Computed values

orthorhombic Cr3C2; r²SCAN + spin-orbit coupling; magnetocrystalline anisotropy K 0.020 MJ/m³; magnetocrystalline energy 0.0018 meV per magnetic atom
MgTi3 (P-6m2); r²SCAN + spin-orbit coupling; magnetocrystalline anisotropy K 0.013 MJ/m³; magnetocrystalline energy 0.0030 meV per magnetic atom
Nb3Fe8Ga (No. 160); r²SCAN + spin-orbit coupling; magnetocrystalline anisotropy K 0.012 MJ/m³; magnetocrystalline energy 0.0015 meV per magnetic atom
Ca2CrNi3P4 (No. 115); r²SCAN + spin-orbit coupling; magnetocrystalline anisotropy K 0.42 MJ/m³; magnetocrystalline energy 0.39 meV per magnetic atom; μ₀H_K 5.0 T; hardness parameter κ 3.45; theoretical maximum energy product 9 kJ/m³
Ni4Zn (No. 87); r²SCAN + spin-orbit coupling; magnetocrystalline anisotropy K -0.14 MJ/m³; magnetocrystalline energy -0.012 meV per magnetic atom
Mn2CoPt9 (P4/mmm); r²SCAN + spin-orbit coupling; magnetocrystalline anisotropy K 0.64 MJ/m³; magnetocrystalline energy 0.23 meV per magnetic atom; μ₀H_K 1.9 T; hardness parameter κ 1.07; theoretical maximum energy product 138 kJ/m³
SrFeF5 (No. 71); r²SCAN + spin-orbit coupling; magnetocrystalline anisotropy K 0.056 MJ/m³; magnetocrystalline energy 0.040 meV per magnetic atom
Tl3Zn2VF9 (No. 164); r²SCAN + spin-orbit coupling; magnetocrystalline anisotropy K -0.0025 MJ/m³; magnetocrystalline energy -0.0034 meV per magnetic atom
Co4ZnGe2 (No. 166); r²SCAN + spin-orbit coupling; magnetocrystalline anisotropy K 0.014 MJ/m³; magnetocrystalline energy 0.0019 meV per magnetic atom
ScFe4P2 (No. 136); r²SCAN + spin-orbit coupling; magnetocrystalline anisotropy K 0.84 MJ/m³; magnetocrystalline energy 0.12 meV per magnetic atom; μ₀H_K 1.7 T; hardness parameter κ 0.81; theoretical maximum energy product 320 kJ/m³
AgNi6S8 (No. 148); r²SCAN + spin-orbit coupling; magnetocrystalline anisotropy K -0.0032 MJ/m³; magnetocrystalline energy -0.0008 meV per magnetic atom
VFe2AlB4 (No. 47); r²SCAN + spin-orbit coupling; magnetocrystalline anisotropy K 0.18 MJ/m³; magnetocrystalline energy 0.039 meV per magnetic atom
CaMnB4 (No. 55); r²SCAN + spin-orbit coupling; magnetocrystalline anisotropy K 0.0094 MJ/m³; magnetocrystalline energy 0.0034 meV per magnetic atom
Co2Rh9Ir (P4/mmm); r²SCAN + spin-orbit coupling; magnetocrystalline anisotropy K -0.17 MJ/m³; magnetocrystalline energy -0.084 meV per magnetic atom
MnFe6Co (R-3m); r²SCAN + spin-orbit coupling; magnetocrystalline anisotropy K -0.22 MJ/m³; magnetocrystalline energy -0.016 meV per magnetic atom
MnNi4Ga3 (No. 166); r²SCAN + spin-orbit coupling; magnetocrystalline anisotropy K -0.12 MJ/m³; magnetocrystalline energy -0.070 meV per magnetic atom